Computed values

[r2SCAN+rVV10] bilayer of α-In2Se3-type In2S3 (fourfold side down) on α-In2Se3-type In2S3 (fourfold side up) sliding from AcBbA BcCaB to AcBbA CaAbC stacking, compressive normal stress of 1 GPa across the layers, letters run bottom to top, capital letters denote anions (remark: not checked against measurements; a layer's own planes slip at some shifts, so it may keep its form only by symmetry): energy per unit length of a shear soliton (FK model) = 0.870 eV/nm, FK-model line energy of a tensile stacking boundary = 1.558 eV/nm, Frenkel–Kontorova soliton width for a tensile wall = 5.32 nm
[LDA] a parallel bilayer of MoSi2N4 sliding from AbBcBbA BcCaCcB to AbBcBbA CaAbAaC stacking, under a vertical pressure of 8 GPa, sites lettered from the bottom, anions in capitals (remark: not checked against measurements): energy per unit length of a shear soliton (FK model) = 2.787 eV/nm, FK-model line energy of a tensile stacking boundary = 4.716 eV/nm, Frenkel–Kontorova soliton width for a tensile wall = 6.67 nm
[optB86b-vdW] MoSSe (Se-Mo-S upward) sliding atop MoSSe (S-Mo-Se upward) from AbA BcB to AbA CaC stacking, compressive normal stress of 8 GPa across the layers, letters run bottom to top, capital letters denote anions (remark: not checked against measurements; sensitive to the choice of valence shells): energy per unit length of a shear soliton (FK model) = 1.792 eV/nm, FK-model line energy of a tensile stacking boundary = 2.877 eV/nm, Frenkel–Kontorova soliton width for a tensile wall = 3.16 nm